[MACE-MPA-0 (machine-learned potential)] TiBi2ScO6 (R3) (remark: doubtful: it relaxed to a cell whose proportions differ from the given one's by over 8%): bulk modulus = 83 GPa